DFT results

r2SCAN meta-GGA run on Ta5WSn2 (space group P-4m2) finished: density of states within about 0.4 eV of the Fermi level = 0.801 states/eV per atom, energy of mixing from W3Sn and Ta3Sn in the Pm-3n structure = -42.29 meV/atom
GGA-PBEsol run on Sn7SiGe8 (space group Cm), neutral Ge vacancy (site 5 of 8), 48-atom cell (remark: doubtful: a label or description may not fit the structure that was computed) finished: density of states within about 0.4 eV of the Fermi level = 0.203 states/eV per atom